Simulation summary

crystal  functional  remark  result
glassy Te69Ge18As13  HSE06  a learned potential made the glass  calculated E_gap (excl. tail states) 1.32 eV
glassy Al0.64Si0.24B0.12O1.24N0.25  r2SCAN  a learned potential made the glass  dielectric constant κ (static) 6.95
glassy SiO2-GeO2-P2O5 (molar ratio 70.1:26.8:3.1)  r2SCAN with HSE06's shift  a learned potential made the glass  calculated optical gap E_opt from Tauc extrapolation 5.85 eV; index of refraction at 633 nm 1.515
glassy SnO2-In2O3-Al2O3-ZnO (molar ratio 55.8:16.9:13:14.3)  r2SCAN  a learned potential made the glass  dielectric constant κ (static) 13.8
glassy Ga2O3-SnO2 (molar ratio 42.9:57.1)  r2SCAN+rVV10  a learned potential made the glass  density 5.918 g/cm³; Young's modulus E 123 GPa; avg. CN of cations 5.14; mean bond length 1.975 Å; formation energy per atom (E_form) -1.88 eV/atom
glassy BaO-GeO2-La2O3 (molar ratio 44.1:42.9:13)  r2SCAN  a learned potential made the glass  dielectric constant κ (static) 14.7
glassy SiO2-B2O3-P2O5 (molar ratio 66.7:16.7:16.7)  r2SCAN+rVV10  a learned potential made the glass  density 2.214 g/cm³; Young's modulus E 51.7 GPa; avg. CN of cations 3.83; mean bond length 1.548 Å; formation energy per atom (E_form) -2.66 eV/atom
glassy Te44Sb33Ga15Se8  r2SCAN+rVV10  a learned potential made the glass  density 5.616 g/cm³; Young's modulus E 24.2 GPa; mean coordination number 2.89; mean bond length 2.764 Å; formation energy per atom (E_form) -0.124 eV/atom
glassy HfO2-Lu2O3 (molar ratio 69.3:30.7)  r2SCAN+rVV10  a learned potential made the glass  density 9.338 g/cm³; Young's modulus E 136 GPa; avg. CN of cations 6.27; mean bond length 2.169 Å; formation energy per atom (E_form) -3.76 eV/atom
glassy La0.65Hf0.35O1.46N0.14  r2SCAN+rVV10  a learned potential made the glass  density 7.264 g/cm³; Young's modulus E 93.9 GPa; avg. CN of cations 6.37; mean bond length 2.364 Å; formation energy per atom (E_form) -3.52 eV/atom
glassy Se41Te35As19S5  r2SCAN+rVV10  a learned potential made the glass  density 4.895 g/cm³; Young's modulus E 17.0 GPa; mean coordination number 2.26; mean bond length 2.542 Å; formation energy per atom (E_form) 0.0430 eV/atom
glassy Ge45S33Te22  r2SCAN with HSE06's shift  a learned potential made the glass; this method failed a lab check: Tauc gap, between like materials  calculated optical gap E_opt from Tauc extrapolation 0.788 eV